Crystal & Symmetry & System & Theory & Remark & Result & expt. \\
\hline
magnesium zinc hafnium oxide MgZnHfO4 & Imma & neutral Zn-on-Hf antisite, 28-atom cell, from the pure elements & r2SCAN meta-GGA & doubtful & defect formation energy 9.9 eV & - \\
Ca4Cu2S5O & C2/m & - & HSE06 hybrid DFT & doubtful: it includes the strain energy of another functional's geometry & energy of formation -1.6 eV per atom & - \\
intermetallic IrCu3 & R-3m & (11-20)-oriented surface, 3.9 Å film & HSE06 hybrid DFT & - & work function 4.4 eV & - \\
monoclinic manganese metagermanate & - & (001)-oriented surface, 10.3 Å film & HSE06 hybrid DFT & not the ground state & largest spin moment on one atom 4.457 μB & - \\
gallium aluminum selenide GaAlSe3 & - & neutral vacant Al site in a sheet, 60-atom cell, from the pure elements & r2SCAN meta-GGA & - & defect formation energy 5.2 eV & - \\
intermetallic Ti6NbBi & Amm2 & - & vdW-DF2 & - & calculated band gap 0.0 eV & - \\
scandium sesquisulfide (Sc2S3) & Fddd & Ta-for-Sc substitution (site 2 of 2), 12.5% Ta & OFR2 & - & calculated widest gap near the Fermi level 0.621 eV; calculated gap between filled and empty levels 0.000 eV & undoped Sc2S3 (Fddd): band gap 2.8 eV \\
ordered HgSe0.125Te0.875 & P-42m & - & DFT (PBEsol) & - & shear modulus (Hill average) 13.92 GPa; Young's modulus (Hill average) 37.69 GPa; elastic constant C11 53.55 GPa; elastic constant C12 37.91 GPa; elastic constant C13 37.86 GPa & - \\
intermetallic Hf8FeCoZn2 & I4/mmm & - & SevenNet-0 (machine-learned potential) & - & energy of formation -0.2 eV per atom & - \\
intermetallic Ca2NiCu & R3m & (11-20)-oriented surface, 8.1 Å film & DFT (PBEsol) & - & surface energy 0.9 J/m² & - \\
zinc chromium aluminum sulfide ZnCrAlS4 & Imma & - & r2SCAN meta-GGA & - & largest spin moment on one atom 2.872 μB & - \\
YAlC & Cmcm & Ge substituting for Al, 1 in 12 & r2SCAN meta-GGA & - & density of states within about 0.4 eV of the Fermi level 0.183 states/eV per atom & - \\
lead cadmium sulfide Pb3CdS4 & Imm2 & (100)-oriented surface, 6.1 Å film & optB88-vdW & - & surface energy 0.7 J/m² & - \\
intermetallic CuAl5 & P-3m1 & Ge-for-Al substitution (site 3 of 3), 1 in 20 & SevenNet-l3i5 (machine-learned potential) & - & substitution energy 0.3 eV & - \\
ordered Hf0.75Ti0.25Se2 & R-3m & - & r2SCAN+D3(BJ) & - & volume 25 Å³ per atom & - \\
intermetallic Hf2MoRu & P4/mmm & neutral Hf-on-Ru antisite, 32-atom cell & r2SCAN meta-GGA & - & density of states within about 0.4 eV of the Fermi level 0.883 states/eV per atom & - \\